First-principles data

| compound | case | theory | remark | aa component of the electronic dielectric tensor | high-frequency dielectric constant along b | high-frequency relative permittivity parallel to the c axis |
|---|---|---|---|---|---|---|
| perovskite-phase CaTiO3 with La occupying 2 of the Ca sites and Ga occupying 2 of the Ti sites in 8 formula units | single SQS, zero stress, space group Pm, pseudocubic axes a ≤ b ≤ c | PBEsol on r2SCAN+rVV10 geometries | this method missed its lab check | 5.82 | 5.82 | 5.69 |
| perovskite SrTiO3 | (111) film clamped to the lattice of SrVO3, space group P-1, pseudocubic axes a ≤ b ≤ c | PBEsol on r2SCAN+rVV10 geometries | this method missed its lab check | 6.29 | 6.29 | 6.29 |
| Sr-doped rutile TiO2 with 2 Sr replacing Ti and 2 O vacancies per 8 formula units | most stable of the configurations tested, unstressed P1 structure, axes as in ideal rutile with a ≤ b | PBEsol on r2SCAN+rVV10 geometries | this method missed its lab check; the rutile cell is probably only metastable; the rutile cell is partly reconstructed; functionals give different forms of the rutile cell | 4.59 | 4.93 | 5.06 |
| a (100) superlattice of rutile TiO2 and GeO2 | 7 and 1 cation planes in turn, stress-free, space group P2/m, the ideal rutile cell's axes | PBEsol on r2SCAN+rVV10 geometries | this method missed its lab check | 6.84 | 6.90 | 8.35 |
| Ruddlesden-Popper Sr5Ti4O13 | (001) film at -1% biaxial strain, space group Ccce, the ideal Ruddlesden-Popper cell's axes a ≤ b | PBEsol | the same calculation in PBEsol on the r2SCAN+rVV10 structure missed its lab check | 5.89 | 5.89 | 5.64 |
| a (101) superlattice of rutile TiO2 and SnO2 | 2 and 1 cation planes in turn, stress-free, space group P21/c, the ideal rutile cell's axes | LDA | the same calculation in PBEsol on the r2SCAN+rVV10 structure missed its lab check; the rutile cell can't hold a distortion that may lower it | 5.82 | 5.88 | 6.81 |
| TiO2 in the rutile structure with Al on 1 of the Ti sites and F on 1 of the O sites in 8 formula units | lowest-energy config. found, (110) film strained to match SnO2, s.g. P1, ideal rutile axes a ≤ b | PBEsol | the same calculation in PBEsol on the r2SCAN+rVV10 structure missed its lab check | 5.91 | 5.79 | 5.96 |
| rutile TiO2 with 1 Ti replaced by Sn in a supercell of 8 formula units | (101) thin film with in-plane lattice fixed to that of IrO2, P-1 structure, axes as in undistorted rutile | PBEsol | the same calculation in PBEsol on the r2SCAN+rVV10 structure missed its lab check; for one orientation of the dopants | 6.99 | 6.74 | 8.04 |
| rutile TiO2 with 1 Ta for Ti and 1 N for O in 8 formula units | lowest arrangement found, stress-free, space group Cm, the ideal rutile cell's axes a ≤ b | PBEsol on r2SCAN+rVV10 geometries | this method missed its lab check | 7.36 | 7.36 | 8.55 |
| perovskite CaTiO3 | (110) film at +2% biaxial strain, space group Pna21, pseudocubic axes a ≤ b | LDA | the same calculation in PBEsol on the r2SCAN+rVV10 structure missed its lab check | 6.29 | 6.29 | 6.03 |
| Ba-substituted perovskite SrTiO3 (1 Ba on Sr sites per 4 formula units) | (110) epilayer, in-plane strain ε_∥ = +2%, space group Pm, pseudocubic a ≤ b | LDA | the same calculation in PBEsol on the r2SCAN+rVV10 structure missed its lab check; for one orientation of the dopants | 6.19 | 6.19 | 5.81 |
| anatase-type TiO2 with O-site co-doping by 1 N and 1 F per 8 formula units | lowest arrangement found, stress-free, space group Cmm2, the ideal anatase cell's axes a ≤ b | LDA | the same calculation in PBEsol on the r2SCAN+rVV10 structure missed its lab check | 6.82 | 6.92 | 6.33 |
| Ruddlesden-Popper Sr3Ti2O7 in which La occupies 2 of the Sr sites and Al occupies 2 of the Ti sites in each 2-formula-unit cell | lowest arrangement found, stress-free, space group P21/m, the ideal Ruddlesden-Popper cell's axes a ≤ b | PBEsol | the same calculation in PBEsol on the r2SCAN+rVV10 structure missed its lab check; its symmetry isn't settled | 4.86 | 4.86 | 4.68 |
| perovskite SrTiO3 with 1 Hf for Ti in 4 formula units | (001) film clamped to the lattice of SrVO3, space group P4, pseudocubic axes a ≤ b | PBEsol on r2SCAN+rVV10 geometries | this method missed its lab check; for one orientation of the dopants | 5.68 | 5.68 | 5.29 |
| perovskite modification of LaLuO3 | pseudomorphic (001) layer, equibiaxial strain -2%, crystal symmetry P21/m, pseudocubic axis convention a ≤ b | PBEsol | the same calculation in PBEsol on the r2SCAN+rVV10 structure missed its lab check | 4.73 | 4.51 | 4.77 |
| superlattice of alternating rutile TiO2 and SnO2 layers in the (101) orientation | layers alternately 1 and 1 cation planes thick, stress-free, space group Pc, axes in the ideal rutile setting | PBEsol on r2SCAN+rVV10 geometries | this method missed its lab check | 5.51 | 5.65 | 6.32 |
| B1-MgO/B1-BeO (110) superlattice | 3 and 1 cation planes in turn, stress-free, space group Pm, pseudocubic axes a ≤ b | PBEsol | the same calculation in PBEsol on the r2SCAN+rVV10 structure missed its lab check | 3.16 | 3.16 | 3.17 |
| a (100) superlattice of anatase TiO2 and SiO2 | 1 and 1 cation planes in turn, stress-free, space group P21/m, the ideal anatase cell's axes | PBEsol | the same calculation in PBEsol on the r2SCAN+rVV10 structure missed its lab check | 4.91 | 5.06 | 4.74 |
| perovskite SrTiO3 with 2 Gd substituting for Sr and 1 Sr vacancy per 4 formula units | Pm-symmetry configuration, lowest in energy of those found, stress σ = 0, pseudocubic directions with c ≥ b ≥ a | LDA | the same calculation in PBEsol on the r2SCAN+rVV10 structure missed its lab check | 5.92 | 6.03 | 6.22 |
| Ba-substituted perovskite SrTiO3 (4 Ba on Sr sites per 8 formula units) | one quasi-random cell, (001) film at +2% biaxial strain, space group Ama2, pseudocubic axes a ≤ b | LDA | the same calculation in PBEsol on the r2SCAN+rVV10 structure missed its lab check; for one orientation of the dopants | 5.78 | 5.78 | 6.28 |
| Mg-substituted SrTiO3 perovskite (1 Mg replacing Ti, 1 O vacancy, 4-f.u. cell) | Pm-symmetry configuration, lowest in energy of those found, stress σ = 0, pseudocubic directions with c ≥ b ≥ a | PBEsol | the same calculation in PBEsol on the r2SCAN+rVV10 structure missed its lab check | 5.09 | 5.07 | 4.96 |
| perovskite SrTiO3:Zn,Nb (1 Zn_Ti + 2 Nb_Ti per 4 f.u.) | minimum-energy configuration among those sampled, fully optimized, P1 symmetry, a ≤ b ≤ c in pseudocubic notation | PBEsol | the same calculation in PBEsol on the r2SCAN+rVV10 structure missed its lab check | 5.28 | 5.26 | 5.23 |
| Hf-substituted perovskite CaTiO3 (2 Hf on Ti sites per 8 formula units) | single SQS, zero stress, space group P21, pseudocubic axes with a ≤ b ≤ c | PBEsol | the same calculation in PBEsol on the r2SCAN+rVV10 structure missed its lab check | 5.68 | 5.60 | 5.48 |
| anatase TiO2 with 1 C for Ti in 8 formula units | stress-free, space group P1, the ideal anatase cell's axes a ≤ b | LDA | the same calculation in PBEsol on the r2SCAN+rVV10 structure missed its lab check | 6.23 | 5.64 | 5.54 |
| NaCl-type MgO with 4 Sr substituted for Mg per 16 formula units | single SQS, zero stress, space group P1, pseudocubic axes with a ≤ b ≤ c | PBEsol on r2SCAN+rVV10 geometries | this method missed its lab check | 3.57 | 3.57 | 3.63 |
| Sn-substituted perovskite SrTiO3 (6 Sn on Ti sites per 8 formula units) | single SQS, zero stress, space group P21, pseudocubic axes with a ≤ b ≤ c | LDA | the same calculation in PBEsol on the r2SCAN+rVV10 structure missed its lab check | 4.63 | 4.59 | 4.65 |
| perovskite SrTiO3 with 7 Hf for Ti in 8 formula units | one quasi-random cell, stress-free, space group P-1, pseudocubic axes a ≤ b ≤ c | LDA | the same calculation in PBEsol on the r2SCAN+rVV10 structure missed its lab check | 4.64 | 4.66 | 4.67 |
| rutile TiO2 with 7 Ti replaced by Ge in a supercell of 8 formula units | one quasi-random cell, stress-free, space group Immm, the ideal rutile cell's axes a ≤ b | PBEsol | the same calculation in PBEsol on the r2SCAN+rVV10 structure missed its lab check | 4.64 | 4.64 | 5.11 |
| Ruddlesden-Popper Ca2TiO4 | (001) film at 0% biaxial strain, space group Pbca, the ideal Ruddlesden-Popper cell's axes a ≤ b | PBEsol on r2SCAN+rVV10 geometries | this method missed its lab check | 5.15 | 5.15 | 4.84 |
| perovskite modification of NdLuO3 | SG Pnma, σ_ij = 0, pseudocubic a ≤ b ≤ c | PBEsol on r2SCAN+rVV10 geometries | this method missed its lab check | 4.66 | 4.66 | 4.38 |
| perovskite modification of LaGaO3 | SG Pnma, σ_ij = 0, pseudocubic a ≤ b ≤ c | PBEsol | the same calculation in PBEsol on the r2SCAN+rVV10 structure missed its lab check | 5.00 | 5.09 | 5.09 |
| (110) superlattice composed of the perovskites SrTiO3 and LaAlO3 | alternating 3 and 1 cation layers, zero stress, space group P21/m, pseudocubic axes with a ≤ b | LDA | the same calculation in PBEsol on the r2SCAN+rVV10 structure missed its lab check | 5.74 | 5.81 | 5.80 |